DFT results

Zn3Hg3Se4Te2 [Cm] by BEEF-vdW (remark: doubtful: it includes the strain energy of another functional's geometry) → energy relative to the composition-weighted average of Hg3Se2Te and Zn3Se2Te in their P31m forms 16.93 meV/atom
triclinic Hg2Se2TeZn [P1, no. 1] by DFT-HSE06 (remark: doubtful: it includes the strain energy of another functional's geometry) → energy relative to the composition-weighted average of Hg3Se2Te and Zn3Se2Te in their P31m forms 10.23 meV/atom